Computed values

crystal & case & method & remark & shortest Cl(adsorbate)-Ta(surface) bond length [Å] \\
\hline
SiH$_{2}$Cl$_{2}$ adsorbed on a bare TaC(100) slab & molecular adsorption, coverage 0.78 nm⁻² & vdW-DF2 & at best metastable, as a reacted form is lower in r2SCAN+rVV10 & 2.63 \\